α-phase Ga2O3 (space group R-3c) with 6.25% of the Ga atoms replaced by Ta (2.6×10²¹ cm⁻³), periodic array of neutral dopants, at the undoped r2SCAN lattice, no spin-orbit coupling by LAK on r2SCAN geometries (remark: not checked against measurements; dopant states pin the Fermi level, so the carrier count is an estimate) => Ta-projected weight of the conduction-band edge 1.2 %, CBM spin splitting (minority − majority) 0.056 eV